{"compound": "ordered Mo0.75W0.25Te2", "system": "freestanding sheet", "method": "revPBE", "remark": "doubtful: it includes the strain energy of another functional's geometry", "energy of mixing from MoTe2 and WTe2 as such sheets [meV/atom]": -0.348}
{"compound": "WTiO4", "space_group": "I-4m2", "system": "(100) surface, 5.8 Å film", "method": "DFT-LDA", "density of states within about 0.2 eV of the Fermi level [states/eV per atom]": 0.390}